Within transition-state theory on rev-vdW-DF2 with r2SCAN+rVV10's prefactor, a single Ag adatom on bare NiAl(110) (remark: the same calculation in r2SCAN+rVV10 missed its lab check on barriers) is found to have a rate per path of hopping in the easiest direction (25 °C) of 3.8e+07 s⁻¹, a rate per path of hopping in the easiest direction (100 °C) of 3.2e+08 s⁻¹, a rate per path of hopping in the easiest direction (250 °C) of 3.7e+09 s⁻¹ and a rate per path of hopping in the easiest direction (400 °C) of 1.4e+10 s⁻¹. Within transition-state theory on HSE06//r2SCAN+rVV10 with r2SCAN+rVV10's prefactor, a single aluminum atom supported on bare m-ZrO2(-111) (remark: the same calculation in r2SCAN+rVV10 missed its lab check on barriers) is found to have a rate per path of hopping in the easiest direction (25 °C) of 0.0011 s⁻¹, a rate per path of hopping in the easiest direction (100 °C) of 1.8 s⁻¹, a rate per path of hopping in the easiest direction (250 °C) of 8400 s⁻¹ and a rate per path of hopping in the easiest direction (400 °C) of 910000 s⁻¹. Within transition-state theory on r2SCAN+rVV10 with PBEsol's prefactor, a single Co adatom on Rh(111) under 1.5% of biaxial compression (remark: not checked against measurements; the slab's magnetism may be an artefact; only a scale, as the barrier is under 3 kT) is found to have a rate per path of hopping in the easiest direction (250 °C) of 1.9e+11 s⁻¹ and a rate per path of hopping in the easiest direction (400 °C) of 3.5e+11 s⁻¹. an isolated Ge adatom on H-terminated Si(100)-(2×1) (one H per dimer atom) was studied in transition-state theory on PBEsol (remark: the same calculation in r2SCAN+rVV10 missed its lab check on barriers; the prefactor is assumed, and may be tenfold off), where its rate per path of hopping in the easiest direction (25 °C) equals 0.0022 s⁻¹, its rate per path of hopping in the easiest direction (100 °C) equals 3.5 s⁻¹, its rate per path of hopping in the easiest direction (250 °C) equals 17000 s⁻¹ and its rate per path of hopping in the easiest direction (400 °C) equals 2e+06 s⁻¹. a single Y atom adsorbed on Pd(100) was studied in transition-state theory on PBEsol (remark: the same calculation in r2SCAN+rVV10 missed its lab check on barriers), where its rate per path of hopping in the easiest direction (25 °C) equals 2.1 s⁻¹, its rate per path of hopping in the easiest direction (100 °C) equals 550 s⁻¹, its rate per path of hopping in the easiest direction (250 °C) equals 310000 s⁻¹ and its rate per path of hopping in the easiest direction (400 °C) equals 1e+07 s⁻¹. a single Pt adatom on Au(111) under 1.5% of biaxial compression was studied in transition-state theory on r2SCAN+rVV10 (remark: not checked against measurements; only a scale, as the barrier is under 3 kT), where its rate per path of hopping in the easiest direction (250 °C) equals 1.4e+11 s⁻¹ and its rate per path of hopping in the easiest direction (400 °C) equals 2.5e+11 s⁻¹. a single Ti atom adsorbed on clean MgO(100) was studied in transition-state theory on r2SCAN+rVV10 (remark: this method missed its lab check on barriers), where its rate per path of hopping in the easiest direction (25 °C) equals 17 s⁻¹, its rate per path of hopping in the easiest direction (100 °C) equals 2300 s⁻¹, its rate per path of hopping in the easiest direction (250 °C) equals 590000 s⁻¹ and its rate per path of hopping in the easiest direction (400 °C) equals 1.3e+07 s⁻¹. a single Al atom adsorbed on monolayer 1T-PtSe2 was studied in transition-state theory on HSE06//r2SCAN+rVV10 with r2SCAN+rVV10's prefactor (remark: the same calculation in r2SCAN+rVV10 missed its lab check on barriers; the program warned about an electronic state; may depend on the cell and k-mesh), where its rate per path of hopping in the easiest direction (25 °C) equals 9e+08 s⁻¹, its rate per path of hopping in the easiest direction (100 °C) equals 5.2e+09 s⁻¹, its rate per path of hopping in the easiest direction (250 °C) equals 3.9e+10 s⁻¹ and its rate per path of hopping in the easiest direction (400 °C) equals 1.2e+11 s⁻¹. a single Co adatom on Ag(111) under 1.5% of biaxial compression was studied in transition-state theory on PBEsol with r2SCAN+rVV10's prefactor (remark: not checked against measurements; only a scale, as the barrier is under 3 kT), where its rate per path of hopping in the easiest direction (25 °C) equals 1.5e+11 s⁻¹, its rate per path of hopping in the easiest direction (100 °C) equals 2.6e+11 s⁻¹, its rate per path of hopping in the easiest direction (250 °C) equals 4.7e+11 s⁻¹ and its rate per path of hopping in the easiest direction (400 °C) equals 6.6e+11 s⁻¹. Within transition-state theory on PBEsol with r2SCAN+rVV10's prefactor, a single Al adatom on Ru(0001) under 3% of biaxial tension (remark: not checked against measurements) is found to have a rate per path of hopping in the easiest direction (25 °C) of 6.8e+08 s⁻¹, a rate per path of hopping in the easiest direction (100 °C) of 3.9e+09 s⁻¹, a rate per path of hopping in the easiest direction (250 °C) of 2.9e+10 s⁻¹ and a rate per path of hopping in the easiest direction (400 °C) of 8.7e+10 s⁻¹. Within transition-state theory on r2SCAN+rVV10, a single Ge adatom on bare GaN(10-10) (remark: this method missed its lab check on barriers; a lower site may have been missed; the adatom is metastable, as it's lower once it enters or rearranges the surface; assumes that the spin changes freely along the path) is found to have a rate per path of hopping in the easiest direction (25 °C) of 53000 s⁻¹, a rate per path of hopping in the easiest direction (100 °C) of 2.1e+06 s⁻¹, a rate per path of hopping in the easiest direction (250 °C) of 1.3e+08 s⁻¹ and a rate per path of hopping in the easiest direction (400 °C) of 1.3e+09 s⁻¹. Ge/WC(0001) (W-terminated, clean), single adatom was studied in transition-state theory on RPBE with r2SCAN+rVV10's prefactor (remark: the same calculation in r2SCAN+rVV10 missed its lab check on barriers), where its rate per path of hopping in the easiest direction (25 °C) equals 5.2e+06 s⁻¹, its rate per path of hopping in the easiest direction (100 °C) equals 7.2e+07 s⁻¹, its rate per path of hopping in the easiest direction (250 °C) equals 1.4e+09 s⁻¹ and its rate per path of hopping in the easiest direction (400 °C) equals 7.5e+09 s⁻¹.